Computed values

Crystal	Space group	Functional	Remark	Formation energy [eV atom⁻¹]
tetragonal Rb₂CuAuCl₆	No. 139	DFT (LDA)	doubtful: it includes the strain energy of another functional's geometry	-1.27
Sn2Si5C	I-4	DFT (PBEsol)	-	0.18
hexagonal Sc₃CoIn₃Ge₂	No. 189	DFT (PBEsol)	-	-0.54
orthorhombic Ag₄Cu	No. 47	vdW-DF3-opt1	doubtful: it includes the strain energy of another functional's geometry	0.06